First-principles data

formula; system; theory; remark; result
TiO2 (001) (brookite type)/Pd (001) interface; -; r2SCAN+rVV10; -; equilibrium interfacial distance d_0 1.87 Å
C2/m NbAs2(001) on P-3m1 MgBe2N2(10-11); -; r2SCAN+rVV10 with HSE06 band edges; this method failed a lab check: a barrier's change between two metals on one substrate; "n-type barrier height 3.38 eV; p-type barrier height 2.05 eV"
P-4m2 HgCdTe2(001) [zincblende (100)] on R-3m Ba2PCl(10-14); -; r2SCAN+rVV10; -; "work of separation 0.62 J/m^2; smallest cross-interface atomic separation 2.46 Å; interface dipole potential step ΔV 1.13 eV"
Tl (10-10)/ML MoSSe (Se side down); -; r2SCAN+rVV10 with HSE06 band edges; this method failed a lab check: a barrier's change between two contacts, against spectra; "n-type barrier height 0.484 eV; p-type barrier height 1.463 eV"
amorphous Ca0.8Sc0.2O1.1 on GaN; -; dielectric-dependent PBE0; a learned potential made the glass; calculated insulator bandgap E_g 5.098 eV
Ti-terminated 312 MAX-type Ti3SiC2 (0001)/Tl (0001) interface; -; r2SCAN+rVV10; -; "work of separation 2.38 J/m^2; min(W_sep, 2γ_metal) 0.94 J/m^2; contact angle (CA) 0 degrees; equilibrium interfacial distance d_0 2.48 Å"
Ti3Rh5/4H-SiC (0001); -; r2SCAN with HSE06 band edges; this method failed its lab check; "n-type barrier height 1.24 eV; p-type barrier height 1.90 eV"
Mn replacing Ga or In at the interface of In0.5Ga0.5As grown on InP(001); 1.43·10¹⁴ at./cm²; DFT (r2SCAN); -; "interfacial segregation energy relative to bulk InP -0.08 eV; interfacial segregation energy relative to bulk In0.5Ga0.5As 0.05 eV; partition energy in In0.5Ga0.5As relative to InP -0.13 eV"